When monoclinic Ba3SrFe4O10 in C2 is calculated with r²SCAN, the enthalpy of formation is -2.31 eV/atom.